Computed values

Calculations on AlIn4AgSe8 (P-42m, #111) with optB88-vdW yield a ΔEf of -0.6 eV per atom. With LDA, we obtain for InHg2AgS4 (I-42m, #121) a ΔEf of -0.4 eV per atom.